Calculated properties

Q: What does r2SCAN+rVV10 give for RuAl(110) on LaAlO3(10−14) (rhombohedral perovskite structure)?
A: The interface distance d$_{int}$ is 1.61 Å.

Q: What does r2SCAN+rVV10 give for a Bi(0001)/WO$_3$(−101) stack?
A: The interface distance d$_{int}$ is 1.74 Å.

Task: estimate the r2SCAN+rVV10 result for an Au(111)/baddeleyite-structured ZrO$_2$(−111) stack.
Answer: interface distance d$_{int}$ 2.08 Å

Task: estimate the r2SCAN+rVV10 result for an Ag(001)/LaAlO$_3$(10−10) stack.
Answer: interface distance d$_{int}$ 1.88 Å

Q: What does r2SCAN+rVV10 give for a Pt(111)/CdF$_2$(111) stack?
A: The interface distance d$_{int}$ is 2.31 Å.

Q: What does r2SCAN+rVV10 give for NiAl(110) on HfO2(110) (polar orthorhombic hafnia structure)?
A: The interface distance d$_{int}$ is 1.97 Å.

Task: estimate the r2SCAN+rVV10 result for a Ga(010)/YOF(0001) stack.
Answer: interface distance d$_{int}$ 2.11 Å

Task: estimate the r2SCAN+rVV10 result for Au(001) on BaO(001) (rock salt structure).
Answer: interface distance d$_{int}$ 2.67 Å

Task: estimate the r2SCAN+rVV10 result for a Re(0001)/MgO(001) stack.
Answer: interface distance d$_{int}$ 2.66 Å

Task: estimate the r2SCAN+rVV10 result for an Ag(001)/Sn-terminated SrSnO$_3$(010) stack.
Answer: interface distance d$_{int}$ 2.10 Å

Task: estimate the r2SCAN+rVV10 result for an Os(0001)/rutile-structured TiO$_2$(101) stack.
Answer: interface distance d$_{int}$ 1.79 Å

Task: estimate the r2SCAN+rVV10 result for a Cu(111)/La$_2$SiO$_5$(−101) stack.
Answer: interface distance d$_{int}$ 1.98 Å

Q: What does r2SCAN+rVV10 give for a Sb(0001)/CaF$_2$(111) stack?
A: The interface distance d$_{int}$ is 3.10 Å.

Q: What does r2SCAN+rVV10 give for Rh(001) on La2SiO5(−101) (X1 oxyorthosilicate structure)?
A: The interface distance d$_{int}$ is 1.61 Å.

Q: What does r2SCAN+rVV10 give for Sn(100) on SnO2-ended BaSnO3(001) (cubic perovskite structure)?
A: The interface distance d$_{int}$ is 2.15 Å.

Task: estimate the r2SCAN+rVV10 result for an Ir(001)/SnO$_2$(101) stack.
Answer: interface distance d$_{int}$ 1.54 Å

Q: What does r2SCAN+rVV10 give for an Ag(001)/NaTaO$_3$(010) stack?
A: The interface distance d$_{int}$ is 2.22 Å.

Q: What does r2SCAN+rVV10 give for a Fe(110)/rock salt-structured TaN(001) stack?
A: The interface distance d$_{int}$ is 2.11 Å.

Q: What does r2SCAN+rVV10 give for an Os(0001)/β-gallia-structured Al$_2$O$_3$(100) stack?
A: The interface distance d$_{int}$ is 2.38 Å.

Q: What does r2SCAN+rVV10 give for an In(101)/rutile-structured TiO$_2$(110) stack?
A: The interface distance d$_{int}$ is 2.10 Å.

Task: estimate the r2SCAN+rVV10 result for a Cr(110)/Nb$_2$O$_5$(110) stack.
Answer: interface distance d$_{int}$ 1.03 Å

Q: What does r2SCAN+rVV10 give for a Rh(111)/rutile-structured GeO$_2$(100) stack?
A: The interface distance d$_{int}$ is 1.93 Å.

Q: What does r2SCAN+rVV10 give for a Tl(0001)/CaCO$_3$(10−14) stack?
A: The interface distance d$_{int}$ is 2.83 Å.

Q: What does r2SCAN+rVV10 give for a Pt(001)/La$_2$O$_3$(0001) stack?
A: The interface distance d$_{int}$ is 1.97 Å.